Calculated properties

SrCaNI in P63mc; PET-OMAD-S (machine-learned potential); elastic stiffness constant C44: 25.65 GPa; ν_H: 0.245; longitudinal sound velocity v_l (polycrystalline): 4.377 km/s; transverse elastic wave velocity in the polycrystal: 2.545 km/s; elastic-constant Debye temperature T_D: 291.6 K
F4MoN2 in P-1, No. 2; optB88-vdW; calculated energy gap: 0.00 eV
CuLuMgP2 in P3m1, No. 156; LDA (VWN); calculated energy gap: 0.00 eV
O2SSb2 in P2_1/m, No. 11; MACE-MPA-0+D3(BJ) (machine-learned potential); compression modulus: 33 GPa
CaRuSn in P4/nmm, No. 129; hybrid DFT (HSE06); density of states within about 0.2 eV of the Fermi energy: 0.216 states/eV per atom; arithmetic mean of the Voigt and Reuss shear moduli: 35.86 GPa; E_VRH: 89.95 GPa; elastic stiffness constant C11: 150.7 GPa; elastic stiffness constant C12: 39.43 GPa; elastic stiffness constant C13: 27.08 GPa
CsPS2 in R-3m, No. 166; DFT (r2SCAN); electron band mass: 0.23 m_e
NiPd2Sc3 in P4/mmm, No. 123, -3% strain applied along the [110] axis; OFR2; density of states within about 0.2 eV of the Fermi energy: 0.609 states/eV per atom; uniaxial tensile stress (negative in compression): -3.754 GPa
Ac4N2Se3 in C2/m, No. 12; TASK; electron band mass: 0.64 m_e